Simulation summary

- Cr3Pt4Cu in P4/mmm: SevenNet-l3i5 (machine-learned potential) (remark: not the ground state) Hill shear modulus 78.09 GPa, E<sub>Hill</sub> 201.7 GPa, elastic stiffness c11 284.2 GPa, elastic stiffness c12 83.58 GPa, elastic stiffness c13 115.9 GPa, elastic stiffness c33 250.3 GPa
- Sc4TiCd5 in P4/mmm: TM net magnetization 0.12 μB per atom
- C<sub>16</sub>H<sub>12</sub>N<sub>2</sub>O<sub>8</sub>PtS<sub>4</sub> in P-1, 2 GPa: DFT (LDA) calculated minimum direct band gap 1.082 eV
- ordered GaTe<sub>0.5</sub>Se<sub>0.5</sub> in P-6m2: DFT (LDA) atomic volume 26.1 Å³/atom
- Nb<sub>2</sub>CoLaO<sub>7</sub>Br in P4/mmm: TASK mean density of states in a window of roughly ±0.4 eV centred on E<sub>F</sub> 0.241 states/eV per atom, spin polarization near the Fermi level -96.82 %, largest atomic spin magnetic moment 2.692 μ_B
- HgCd<sub>5</sub>STe<sub>5</sub> in Pmm2: MVS average electron effective mass 0.15 mₑ
- RuMn<sub>3</sub>Ti<sub>4</sub> in Pmmm, (001)-plane biaxial strain: -0.8%: DFT (PBEsol) mean density of states in a window of roughly ±0.2 eV centred on E<sub>F</sub> 0.924 states/eV per atom, spin polarization near the Fermi level -35.65 %, largest atomic spin magnetic moment 0.759 μ_B, strain-induced change in total energy 1.699 meV atom⁻¹, avg. in-plane stress (+ = tension) -2.383 GPa
- C2H6N10S2 in P-1, -0.5% biaxial strain in the (001) plane: HSE06+D3 cell parameter a 5.410 Å, b-axis lattice constant 5.795 Å, unit-cell parameter c 7.151 Å, crystallographic density D<sub>x</sub> 1.834 g/cc, average nearest-neighbor distance 1.249 Å, distance from carbon to the closest atom in its first coordination shell 1.326 Å
- SnSr<sub>2</sub>S<sub>3</sub> in C2/m: DFT (PBEsol) directionally averaged hole effective mass (harmonic mean) 0.770 mₑ, ΔE vs. Immm order 11.19 meV atom⁻¹
- Hg<sub>2</sub>Mn<sub>2</sub>MgTe<sub>5</sub> in Cm: PET-OMat-S (machine-learned potential) atomic volume 34.2 Å³/atom
- GaMnPt<sub>2</sub> in Fm-3m, with the lattice vectors of Ni<sub>2</sub>MnGa: DFT (r2SCAN) mean density of states in a window of roughly ±0.2 eV centred on E<sub>F</sub> 0.421 states/eV per atom, mean Fermi velocity ⟨v<sub>F</sub>⟩ 6.802 10⁵ m/s, spin polarization near the Fermi level -21.76 %, largest atomic spin magnetic moment 3.701 μ_B
- orthorhombic indium vanadate, (001)-plane biaxial strain: +2%: hybrid DFT (HSE06) calculated bandgap 4.74 eV
- VMnCoS<sub>4</sub> in Cm, parallel spin configuration: DFT (LDA) net magnetization 0.14 μB per atom
- RuCoNi2Si8 in R-3m, at 9 GPa: hybrid DFT (HSE06) atomic volume 12.6 Å³/atom
- AgPt<sub>2</sub>Mg<sub>6</sub> in P-3m1: DFT (LDA) (remark: doubtful: it includes the strain energy of another functional's geometry) ΔH<sub>f</sub> -0.49 eV atom⁻¹
- Ni<sub>7</sub>Pt in P-6m2: PBEsol+DMFT long-time d-shell moment in the paramagnet (maximum over sites) 0.433 μ_B, largest instantaneous d-shell moment m<sub>inst</sub> 1.049 μ_B, quasiparticle mass enhancement 2.240
- Si<sub>2</sub>C<sub>3</sub> in C2/m, +2% [100] uniaxial strain: DFT (r2SCAN) atomic volume 10.1 Å³/atom
- MnLa<sub>2</sub>O<sub>4</sub> in Fmmm: CHGNet 0.3.0 (machine-learned potential) highest Γ-point phonon frequency of the simulation cell 678.6 1/cm
- Mo<sub>2</sub>VSe<sub>4</sub>Te<sub>2</sub> in P3m1, with the lattice vectors of NbMo<sub>2</sub>Se<sub>4</sub>Te<sub>2</sub>: TM largest atomic spin magnetic moment 1.002 μ_B
- Sr<sub>3</sub>Ga<sub>3</sub>Ge<sub>2</sub>TaO<sub>14</sub> in P321, (0001)-plane biaxial strain: +3%: r2SCAN+D3(BJ) (remark: doubtful) directionally averaged hole effective mass (harmonic mean) 3.023 mₑ
- MgMn4S3Se2 in R3m: hybrid DFT (HSE06) (remark: not the ground state) atomic volume 24.2 Å³/atom
- TiCu<sub>2</sub>S<sub>2</sub>Te in Imm2: r2SCAN0 calculated bandgap 1.74 eV
- Mn3Ge in Pm-3m, spins parallel: DFT (r2SCAN) net magnetization 2.32 μB per atom [measured: Mn3Ge (D0_22, I4/mmm): saturation moment per atom = 0.23 μB (298 K, composition Mn3.4Ge)]
- C<sub>2</sub>MgN<sub>2</sub>Se<sub>2</sub> in P2<sub>1</sub>/c, 3 GPa: PET-OMAD-S+D3(BJ) (machine-learned potential) atomic volume 15.8 Å³/atom